compound  symmetry  case  functional  result
Pt12AgZn3  P4/mmm  neutral Ag-on-Zn antisite (site 1 of 2), 32-atom cell  r2SCAN+SOC  density of states within about 0.4 eV of the Fermi energy 0.759 states/eV per atom
ordered Sr<sub>0.25</sub>Ca<sub>0.75</sub>Mg  #123  -  optB88-vdW  density of states within about 0.4 eV of the Fermi energy 0.836 states/eV per atom
NiAs-type niobium(II) sulfide  -  Te<sub>S</sub>, on 1 of 18 sublattice sites  SCAN+rVV10  density of states within about 0.4 eV of the Fermi energy 0.602 states/eV per atom
ordered Mg<sub>3</sub>In<sub>0.5</sub>Al<sub>0.5</sub>  #123  Mn<sub>Mg</sub> (next to 4 In and 8 Mg), on 1 of 24 sublattice sites  PBEsol+SOC  density of states within about 0.4 eV of the Fermi energy 0.438 states/eV per atom; largest local spin magnetic moment μ<sub>spin</sub> 3.597 μB; maximum absolute local orbital moment 0.021 μB